Calculated properties

When half-Heusler NbCoSb (space group F-43m) is calculated with r2SCAN meta-GGA, the cell volume per atom is 17.5 Å³/atom.